DFT results

| compound | space group | functional | result |
|---|---|---|---|
| orthorhombic Hf2ZnAl5 | Pbam | r²SCAN | states at Fermi level with spin-orbit coupling 0.28 per eV per atom; cohesive energy with spin-orbit coupling 4.36 eV/atom |
| rhombohedral CeAg3Br8 | R-3m | r²SCAN+rVV10 | nearest neighbours (Ag–Br) 2.69 Å; nearest neighbours (Ce–Br) 2.80 Å |